compound & space group & system & theory & remark & CBM depth below vacuum [eV] \\
\hline
GaAgP$_2$Se$_6$ & P-31c, trigonal & nanosheet, 2 layers thick & r²SCAN+D3(BJ) & - & 4.51 \\
Cd2HgZn2Se5 & R3m & (11-20) surface, 4.2 Å film & DFT-HSE06 & - & 3.56 \\
Ag$_2$SrSeTe & P3m1, trigonal & (11-20) face, d$_{slab}$ = 9.0 Å & MS0 & - & 3.15 \\
CuNb2O6 & P-1 & (100) surface, 3.6 Å film & DFT-r2SCAN & not the ground state & 5.27 \\